Crystal	Space group	Case	Theory	Remark	Result
ferroelectric LiTaO3	R3c	interstitial Ti, in the growth that favours it most, with chemical potentials relative to the elements of -1.33 eV for Ti	r²SCAN with HSE06 band edges	a lower state may be missing; the guest may have taken a host atom's site; not checked against measurements	formation energy with Fermi level at valence band top (charge +4) -15.25 eV; formation energy with Fermi level at valence band top (charge +3) -11.35 eV; formation energy with Fermi level at valence band top (charge +1) -2.07 eV; formation energy with Fermi level at valence band top (charge 0) 2.92 eV; formation energy with Fermi level in mid gap -4.37 eV
HfCl4 adsorbed on α-cristobalite SiO2(101) with 4.9 NH2 per nm²	-	coverage 0.61 per nm², intact	r²SCAN+rVV10	not checked against measurements; the surface is metastable, as it has a lower form	adsorption energy (negative if bound) -1.72 eV
gaseous NbEtCl4	-	name: tetrachloro(ethyl)niobium	ωB97M-V//ωB97X-D3(BJ)	not checked against measurements	vertical ionization energy 10.16 eV; adiabatic ionization energy 8.73 eV; vertical electron affinity 2.47 eV; adiabatic electron affinity 2.90 eV; anion vertical detachment energy 3.13 eV
Si + As system (two neutral atoms in free space)	-	lowest electronic state found, relative to the separated-atom limit	scalar-relativistic r²SCAN	not checked against measurements	interaction energy (0.2 Å apart) 8778.0 eV; interaction energy (0.25 Å apart) 5489.6 eV; interaction energy (0.3 Å apart) 3571.3 eV; interaction energy (0.35 Å apart) 2411.8 eV; interaction energy (0.4 Å apart) 1695.9 eV; interaction energy (0.45 Å apart) 1236.9 eV
gas-phase reaction Ge(SiMe3)Cl3 → GeCl3 + SiMe3	-	-	a collision-limit estimate on r²SCAN-D4//PBE0-D3(BJ)	not checked against measurements	log10 of an upper bound on the high-pressure rate constant in s⁻¹ (200 °C) -14.3; log10 of an upper bound on the high-pressure rate constant in s⁻¹ (300 °C) -8.4; log10 of an upper bound on the high-pressure rate constant in s⁻¹ (400 °C) -4.2
O vacancy decorated with 2 H near the interface of amorphous SiO₂ on amorphous InGaZnO₄ (model no. 2)	-	z = 0.5 Å into amorphous InGaZnO₄, with z = 0 at interface 1	r²SCAN	one site in one model; shallow levels aren't counted; the passivant doesn't stay bonded at the defect; a nearby site is lower; a lower state of another sort isn't counted; includes a wider rearrangement of the stack	stable charge with the Fermi level at the VBM of amorphous InGaZnO4 4 e; stable charge with the Fermi level at the CBM of amorphous InGaZnO4 2 e
amorphous In-Ga-Zn oxide (In:Ga:Zn = 4:1:1)	-	O atom (bonded to 4 In; 3.11 Å from the defect) at an O vacancy (charge +2; the missing O was bonded to 4 In; nearest metals In at 2.2 Å, In at 2.2 Å, In at 2.7 Å, In at 3.4 Å and In at 3.7 Å)	HSE06 on r²SCAN geometries	such values missed their lab check; a learned potential made the glass; includes a lasting rearrangement of the glass	quadrupole coupling C_Q of ¹⁷O -2.01 MHz
amorphous InGaZnO_x (In/Ga/Zn molar ratio 5/1/6)	-	Zn atom (neighbours O at 1.98, 1.99, 2.15 and 2.16 Å; H at 1.74 Å; nearest metal Zn at 2.60 Å; 1.74 Å from the defect) at interstitial H (charge -1; as H on metal; nearest metals Zn at 1.7 Å, Zn at 1.7 Å, Zn at 1.8 Å, In at 2.9 Å and Zn at 3.3 Å)	r²SCAN ΔSCF	not checked against measurements; a learned potential made the glass; usually not the lowest form at this charge; includes a lasting rearrangement of the glass; without the cell's charged background, about 0.2 eV higher per unit of positive charge	core-level Zn 2p binding-energy shift (relative to its element's mean in the defect-free film) 0.21 eV
diamond-cubic Ge	-	hydrogen-gallium pair (Hᵢ–Ga_Ge), at the measured lattice, charge 0, atom: Ge with 1 H at 1.58 Å and 3 Ge at 2.43 Å, 1.6 Å from the defect	r²SCAN ΔSCF	such values missed their lab check; one k-point can split like atoms by about 0.3 eV	core-level Ge 2p binding-energy shift (relative to the perfect crystal) 0.33 eV; initial-state part of the Ge 2p shift (relative to the perfect crystal) 0.26 eV; final-state (screening) part of the Ge 2p shift (relative to the perfect crystal) 0.07 eV
reaction WOCl₄* + SiI₃* → WOCl₃* + SiClI₃* on the Si-terminated tetragonal WSi₂(112) surface	-	-	rev-vdW-DF2	this method puts whole depositions too far uphill; the surface itself rearranges; an adsorbate has partly split	reaction energy (each species adsorbed separately) -0.01 eV
gas-phase dissociative ionization e⁻ + AsCl2(NHMe) → AsCl2 + NHMe⁺ (rearranged) + 2 e⁻	-	-	r²SCAN-D4//ωB97X-D3(BJ)	not checked against measurements	thermochemical threshold energy at 0 K 8.76 eV
TaN	P-6m2	WC-type, (0001)[1-100] shear, other stress components relaxed	r²SCAN	-	strain normal to the plane (at 1.4% shear strain) 0.0 %; strain normal to the plane (at 3.5% shear strain) 0.1 %; strain normal to the plane (at 7% shear strain) 0.2 %; strain normal to the plane (at 10.5% shear strain) 0.5 %; strain normal to the plane (at 14% shear strain) 0.9 %; strain normal to the plane (at 15.9% shear strain) 1.1 %
gas-phase ligand exchange Si(CH3)3(N(CH3)2) + AlH3 → SiH(CH3)3 + AlH2(N(CH3)2)	-	-	transition-state theory with Eckart tunneling on CCSD(T)//ωB97X-D3(BJ)	not checked against measurements; overstated, as the saddle lies below the reactants	log10 of the rate constant in cm³ molecule⁻¹ s⁻¹ (100 °C, high-pressure limit) -13.8; log10 of the rate constant in cm³ molecule⁻¹ s⁻¹ (200 °C, high-pressure limit) -14.0; log10 of the rate constant in cm³ molecule⁻¹ s⁻¹ (300 °C, high-pressure limit) -14.1; log10 of the rate constant in cm³ molecule⁻¹ s⁻¹ (400 °C, high-pressure limit) -14.2
amorphous InGaZnO_x (In/Ga/Zn molar ratio 10/1/1)	-	O atom (neighbours In at 2.16 Å (which has 6 O), In at 2.19 Å (5 O), In at 2.21 Å (5 O), In at 2.41 Å (6 O); 1.77 Å from the defect) at an O vacancy (charge +2; the missing O was bonded to 3 In; nearest metals In at 1.7 Å, In at 2.3 Å, In at 2.4 Å, In at 3.1 Å and In at 3.3 Å)	r²SCAN with half a core hole	such values missed their lab check; a learned potential made the glass; includes a lasting rearrangement of the glass	shift of the onset of the O K-edge absorption (relative to the same atom without the defect) 0.24 eV; shift of the centroid of the O K-edge absorption (relative to the same atom without the defect) -0.11 eV
beta-Si₃N₄	-	phosphorus-oxygen pair (P_Si–O_N), charge 0, on the N site with 3 Si at 1.73 Å, atom: O with 2 Si at 1.64 Å, part of the defect	r²SCAN	-	Bader charge of O (ground state) -1.63 e
gaseous triazole	-	name: 1,2,4-triazole	PBE0-D3(BJ)//ωB97X-D3(BJ)	-	vertical ionization energy 10.29 eV; adiabatic ionization energy 9.83 eV
Ru(0001), with a quarter layer of O in hcp hollows (2×2)	-	MoO2Cl2 adsorbed, 1.01 nm² cell	optB88-vdW//r²SCAN+rVV10	not checked against measurements	molecular adsorption energy (negative if bound) -2.01 eV
InGaZnO₄	P2/m	vacancy-hafnium pair (V_O–Hf_In), ordered cation arrangement, In site coordinated by 6 O (mean bond 2.19 Å), O site coordinated by 1 Ga + 3 In (mean bond 2.15 Å), magnetization 0 μB in the +3 charge state and 1 μB in the +2 charge state	DD-r²SCAN	one charge is never the lowest (negative U); the pair isn't bound at some charges	transition level above valence band (+3/+2) 3.31 eV; transition level below conduction band (+3/+2) 0.77 eV
gas-phase dissociation ZrCl2(OEt) → ZrCl2 + OEt	-	-	r²SCAN-D4//ωB97X-D3(BJ)	not checked against measurements; a structure keeps a stray imaginary mode	bond dissociation energy at 0 K 5.09 eV
gas-phase dissociation Mo(allyl)(CO)2⁻ → Mo(allyl)(CO)⁻ + CO	-	-	ωB97M-V//ωB97X-D3(BJ)	not checked against measurements; a ground state's spin is unsure	dissociation energy at 0 K 2.51 eV
BaAg5	P6/mmm	r2SCAN structure	GGA-PBEsol	-	mean Fermi velocity 7.20 ×10⁵ m/s
hydroxylated β-Ga2O3(010), with 5.8 terminal OH and 5.8 bridging OH per nm², after replacing 11.6 OH per nm² by Cl	-	reaction OH(surface) + 1/2 Cl2(g) → Cl(surface) + 1/2 O2(g) + 1/2 H2(g), 1.37 nm² cell	rev-vdW-DF2//r²SCAN+rVV10	not checked against measurements; a rebuilt layer, which a real surface needn't reach	mean reaction energy (from zero up to this coverage) 1.53 eV
gas-phase dissociative electron attachment e⁻ + RhCp(NH3) → RhCp⁻ + NH3	-	-	PBE0-D3(BJ)//ωB97X-D3(BJ)	not checked against measurements	thermochemical threshold energy at 0 K 0.42 eV
MAX-phase Ti₂GeC	-	r2SCAN lattice parameters and atomic positions	PBEsol + Boltzmann transport with a constant relaxation time	the same calculation in r2SCAN missed its lab check on Hall coefficients for a constant mean free path; a component's sign depends on the scattering that is assumed	ordinary weak-field Hall coefficient at 295 K (negative if electron-like) (field along a) -3.81 ×10⁻¹⁰ m³/C; ordinary weak-field Hall coefficient at 295 K (negative if electron-like) (field along c) -1.25 ×10⁻¹⁰ m³/C; ordinary weak-field Hall coefficient at 295 K (negative if electron-like) (averaged over directions) -2.95 ×10⁻¹⁰ m³/C